DFT results

Formula & Space group & Method & Remark & Energy of mixing from AgCoS2 and AgCoSe2 in the R-3m structure [meV/atom] \\
\hline
Ag$_3$Co$_3$S$_5$Se & Cm & r2SCAN+rVV10 & doubtful: the cell and its end members may not have kept one structure & 6.395 \\